First-principles data

* OsGe2 (C2/m): revPBE average volume per atom 16.3 A^3/atom